{"compound": "amorphous In-Ga-O with In:Ga = 1:1", "system": "O atom (neighbours Ga at 1.91 Å (which has 5 O), Ga at 1.93 Å (5 O), In at 2.31 Å (5 O), In at 2.50 Å (6 O); 2.71 Å from the defect) at interstitial H (charge -1; as H on metal; nearest metals In at 1.8 Å, In at 2.1 Å, Ga at 2.7 Å, In at 3.2 Å and Ga at 3.4 Å)", "method": "HSE06 on r2SCAN geometries", "remark": "such values missed their lab check; a learned potential made the glass; usually not the lowest form at this charge; includes a lasting rearrangement of the glass", "C_Q(¹⁷O) [MHz]": -3.73, "quadrupolar asymmetry": 0.35}
{"compound": "amorphous In-Zn-O with In:Zn = 5:1", "system": "O atom (bonded to 3 In; to 4 In without the defect; 2.93 Å from the defect) at interstitial H (charge -1; as a hydroxyl; nearest metals Zn at 2.2 Å, In at 2.4 Å, In at 2.5 Å, In at 2.7 Å and In at 3.1 Å)", "method": "HSE06 on r2SCAN geometries", "remark": "such values missed their lab check; a learned potential made the glass; the structure isn't a minimum in HSE06; it may ionize in a larger cell; metals trap two of the electrons, and in HSE06 such forms are almost never as stable as charge +1; includes a lasting rearrangement of the glass", "C_Q(¹⁷O) [MHz]": 3.13}
{"compound": "amorphous InGaZnO_x (In/Ga/Zn molar ratio 3/1/1)", "system": "O atom (bonded to 2 In and 1 Ga; 2.44 Å from the defect) at an O vacancy holding one H (charge -1; as H on metal; the missing O was bonded to 4 In; nearest metals In at 2.1 Å, In at 2.1 Å, In at 2.5 Å, In at 2.6 Å and In at 2.8 Å)", "method": "r2SCAN meta-GGA", "remark": "such values missed their lab check; a learned potential made the glass; it may ionize in a larger cell; metals trap two of the electrons, and in HSE06 such forms are almost never as stable as charge +1", "C_Q(¹⁷O) [MHz]": 4.95, "quadrupolar asymmetry": 0.43}
{"compound": "amorphous Ga-Zn-O with Ga:Zn = 1:5", "system": "O atom (neighbours Ga at 1.82 Å (which has 3 O), Ga at 1.88 Å (4 O), Zn at 2.05 Å (4 O); 2.54 Å from the defect) at an O vacancy holding one H (charge +1; as H on metal; the missing O was bonded to 1 Ga and 3 Zn; nearest metals Ga at 1.8 Å, Zn at 2.1 Å, Zn at 2.6 Å, Zn at 2.8 Å and Ga at 3.2 Å)", "method": "r2SCAN meta-GGA", "remark": "such values missed their lab check; a learned potential made the glass", "C_Q(¹⁷O) [MHz]": 5.11, "quadrupolar asymmetry": 0.66}
{"compound": "amorphous In-Zn-O with In:Zn = 1:3", "system": "O atom (bonded to 2 In and 1 Zn; 2.90 Å from the defect) at an O vacancy holding one H (charge +1; as H on metal; the missing O was bonded to 4 Zn; nearest metals Zn at 1.9 Å, Zn at 2.0 Å, Zn at 2.1 Å, Zn at 2.7 Å and Zn at 3.4 Å)", "method": "LAK on r2SCAN geometries", "remark": "such values missed their lab check; a learned potential made the glass", "C_Q(¹⁷O) [MHz]": 3.95}
{"compound": "amorphous InGaZnO_x (In/Ga/Zn molar ratio 10/1/1)", "system": "O atom (bonded to 3 In and 1 Ga; 3.28 Å from the defect) at an O vacancy (charge +2; the missing O was bonded to 4 In; nearest metals In at 2.3 Å, In at 2.5 Å, In at 2.5 Å, In at 3.1 Å and In at 3.6 Å)", "method": "LAK on r2SCAN geometries", "remark": "such values missed their lab check; a learned potential made the glass", "C_Q(¹⁷O) [MHz]": 3.23}
{"compound": "amorphous In-Ga-O with In:Ga = 1:2", "system": "O atom (bonded to 1 In and 2 Ga; 3.10 Å from the defect) at interstitial H (charge +1; as a hydroxyl; nearest metals Ga at 2.4 Å, Ga at 2.5 Å, In at 2.5 Å, Ga at 2.6 Å and In at 2.8 Å)", "method": "LAK on r2SCAN geometries", "remark": "such values missed their lab check; a learned potential made the glass; the sign means little, as η is near 1", "C_Q(¹⁷O) [MHz]": -4.52}
{"compound": "amorphous form of Ga₂O₃", "system": "O atom (bonded to 3 Ga at 1.82 to 2.00 Å) (the higher in coupling of 2 such), pristine, quenched model 7", "method": "HSE06 on r2SCAN geometries", "remark": "such values missed their lab check; a learned potential made the glass", "C_Q(¹⁷O) [MHz]": 6.76}
{"compound": "amorphous InGaZnO_x (In/Ga/Zn molar ratio 1/4/1)", "system": "O atom (bonded to 1 In and 2 Ga at 1.86 to 2.17 Å), pristine, quenched model 3", "method": "HSE06 on r2SCAN geometries", "remark": "such values missed their lab check; a learned potential made the glass; the sign means little, as η is near 1", "C_Q(¹⁷O) [MHz]": 2.62}
{"compound": "amorphous In-Ga-O with In:Ga = 3:1", "system": "O atom (bonded to 4 In; 3.47 Å from the defect) at an O vacancy holding one H (charge -1; as H on metal; the missing O was bonded to 3 In and 1 Ga; nearest metals In at 2.1 Å, In at 2.2 Å, Ga at 2.5 Å, In at 2.7 Å and In at 3.6 Å)", "method": "HSE06 on r2SCAN geometries", "remark": "such values missed their lab check; a learned potential made the glass; it may ionize in a larger cell; metals trap two of the electrons, and in HSE06 such forms are almost never as stable as charge +1", "C_Q(¹⁷O) [MHz]": -1.08}
{"compound": "amorphous Ga-Zn-O with Ga:Zn = 1:1", "system": "O atom (bonded to 2 Ga and 1 Zn; 3.80 Å from the defect) at an O vacancy holding two H (charge +2; as one H on metal and a hydroxyl; the missing O was bonded to 2 Ga and 1 Zn; nearest metals Ga at 1.9 Å, Ga at 1.9 Å, Ga at 3.5 Å, Zn at 3.8 Å and Ga at 3.8 Å)", "method": "HSE06 on r2SCAN geometries", "remark": "such values missed their lab check; a learned potential made the glass; includes a lasting rearrangement of the glass", "C_Q(¹⁷O) [MHz]": 5.38}
{"compound": "amorphous In-Ga-Zn oxide (In:Ga:Zn = 3:2:1)", "system": "O atom (bonded to 1 In and 2 Ga; 2.69 Å from the defect) at an O vacancy holding one H (charge +1; as H on metal; the missing O was bonded to 2 In and 2 Ga; nearest metals Ga at 1.8 Å, Ga at 2.1 Å, In at 2.5 Å, In at 2.6 Å and In at 3.6 Å)", "method": "LAK on r2SCAN geometries", "remark": "such values missed their lab check; a learned potential made the glass", "C_Q(¹⁷O) [MHz]": 3.96}
{"compound": "amorphous In-Zn-O with In:Zn = 1:5", "system": "O atom (bonded to 1 In and 2 Zn; to 1 In and 3 Zn without the defect; 1.60 Å from the defect) at interstitial H (charge -1; as a hydroxyl; nearest metals Zn at 2.4 Å, Zn at 2.5 Å, Zn at 2.7 Å, Zn at 2.8 Å and Zn at 2.8 Å)", "method": "HSE06 on r2SCAN geometries", "remark": "such values missed their lab check; a learned potential made the glass; it may ionize in a larger cell; metals trap two of the electrons, and in HSE06 such forms are almost never as stable as charge +1", "C_Q(¹⁷O) [MHz]": -3.70}
{"compound": "amorphous Ga-Zn-O with Ga:Zn = 5:1", "system": "O atom (bonded to 2 Ga and 1 Zn; 2.94 Å from the defect) at interstitial H (charge -1; as H on metal; nearest metals Ga at 1.5 Å, Zn at 2.0 Å, Ga at 3.0 Å, Ga at 3.3 Å and Ga at 3.3 Å)", "method": "LAK on r2SCAN geometries", "remark": "such values missed their lab check; a learned potential made the glass; usually not the lowest form at this charge; includes a lasting rearrangement of the glass", "C_Q(¹⁷O) [MHz]": 5.24}
{"compound": "low-density a-InGaZnO₄ model with ρ = 5.53 g·cm⁻³", "system": "O atom (bonded to 2 Ga and 1 Zn; 3.20 Å from the defect) at an O vacancy with one H 2.5 Å away (charge -1; as H on metal; the missing O was bonded to 4 In; the metals nearest to the vacant site are In at 1.9 Å, In at 2.0 Å, In at 2.5 Å, In at 2.7 Å and Ga at 3.6 Å)", "method": "HSE06 on r2SCAN geometries", "remark": "such values missed their lab check; a learned potential made the glass; metals trap two of the electrons, and in HSE06 such forms are almost never as stable as charge +1; includes a lasting rearrangement of the glass", "C_Q(¹⁷O) [MHz]": 4.93}
{"compound": "amorphous InGaZnO_x (In/Ga/Zn molar ratio 2/1/1)", "system": "O atom (bonded to 3 In and 1 Ga; to 3 In, 1 Ga and 1 Zn without the defect; 3.21 Å from the defect) at interstitial H (charge -1; as a hydroxyl; nearest metals In at 2.4 Å, Ga at 2.5 Å, In at 2.8 Å, In at 2.8 Å and In at 3.2 Å)", "method": "LAK on r2SCAN geometries", "remark": "such values missed their lab check; a learned potential made the glass; it may ionize in a larger cell; metals trap two of the electrons, and in HSE06 such forms are almost never as stable as charge +1; includes a lasting rearrangement of the glass", "C_Q(¹⁷O) [MHz]": 2.32}
{"compound": "amorphous form of In₂O₃", "system": "O atom (bonded to 4 In; 3.06 Å from the defect) at an O vacancy holding two H (charge +2; as one H on metal and a hydroxyl; the missing O was bonded to 3 In; nearest metals In at 2.2 Å, In at 2.3 Å, In at 2.4 Å, In at 3.2 Å and In at 3.2 Å)", "method": "LAK on r2SCAN geometries", "remark": "such values missed their lab check; a learned potential made the glass", "C_Q(¹⁷O) [MHz]": -0.77}
{"compound": "amorphous In-Ga-Zn oxide (In:Ga:Zn = 1:1:4)", "system": "O atom (bonded to 1 In, 1 Ga and 2 Zn at 1.87 to 2.28 Å), defect-free, quenched sample 6", "method": "HSE06 on r2SCAN geometries", "remark": "such values missed their lab check; a learned potential made the glass", "C_Q(¹⁷O) [MHz]": 1.53}
{"compound": "amorphous In-Zn-O with In:Zn = 2:1", "system": "O atom (bonded to 3 In; 3.62 Å from the defect) at an O vacancy (charge +2; the missing O was bonded to 3 In; nearest metals In at 1.9 Å, In at 2.2 Å, In at 2.5 Å, In at 3.0 Å and In at 3.2 Å)", "method": "LAK on r2SCAN geometries", "remark": "such values missed their lab check; a learned potential made the glass", "C_Q(¹⁷O) [MHz]": 5.08}
{"compound": "amorphous InGaZnO_x (In/Ga/Zn molar ratio 1/3/6)", "system": "O atom (bonded to 1 Ga and 2 Zn; 3.86 Å from the defect) at interstitial H (charge +1; as a hydroxyl; nearest metals Zn at 2.4 Å, Zn at 2.4 Å, Zn at 2.5 Å, Ga at 2.6 Å and Zn at 2.6 Å)", "method": "r2SCAN meta-GGA", "remark": "such values missed their lab check; a learned potential made the glass", "C_Q(¹⁷O) [MHz]": 3.24, "quadrupolar asymmetry": 0.76}
{"compound": "amorphous In-Ga-O with In:Ga = 1:5", "system": "O atom (bonded to 3 Ga; 3.09 Å from the defect) at an O vacancy with two H 4.0 and 5.8 Å away (charge +2; as one H on metal and a hydroxyl; the missing O was bonded to 3 Ga; the metals nearest to the vacant site are Ga at 2.1 Å, Ga at 2.2 Å, Ga at 2.6 Å, Ga at 2.8 Å and Ga at 3.0 Å)", "method": "HSE06 on r2SCAN geometries", "remark": "such values missed their lab check; a learned potential made the glass; includes a lasting rearrangement of the glass", "C_Q(¹⁷O) [MHz]": 5.32}
{"compound": "amorphous InGaZnO_x (In/Ga/Zn molar ratio 4/1/1)", "system": "O atom (bonded to 2 In and 2 Ga; 3.54 Å from the defect) at an O vacancy holding one H (charge -1; as H on metal; the missing O was bonded to 4 In; nearest metals In at 1.8 Å, In at 2.1 Å, In at 2.5 Å, In at 2.5 Å and Ga at 3.4 Å)", "method": "LAK on r2SCAN geometries", "remark": "such values missed their lab check; a learned potential made the glass; it may ionize in a larger cell; metals trap two of the electrons, and in HSE06 such forms are almost never as stable as charge +1", "C_Q(¹⁷O) [MHz]": 4.33}
{"compound": "amorphous InGaZnO_x (In/Ga/Zn molar ratio 2/3/1)", "system": "O atom (bonded to 1 In, 2 Ga and 1 Zn; 2.61 Å from the defect) at an O vacancy holding one H (charge +1; as H on metal; the missing O was bonded to 2 In, 1 Ga and 1 Zn; nearest metals Ga at 2.1 Å, In at 2.2 Å, Zn at 2.3 Å, In at 2.9 Å and Ga at 3.5 Å)", "method": "HSE06 on r2SCAN geometries", "remark": "such values missed their lab check; a learned potential made the glass", "C_Q(¹⁷O) [MHz]": -2.71}
{"compound": "amorphous In-Ga-O with In:Ga = 2:1", "system": "O atom (bonded to 3 In and 1 Ga at 1.86 to 2.37 Å), pristine, quenched model 8", "method": "r2SCAN meta-GGA", "remark": "such values missed their lab check; a learned potential made the glass", "C_Q(¹⁷O) [MHz]": -2.61, "quadrupolar asymmetry": 0.62}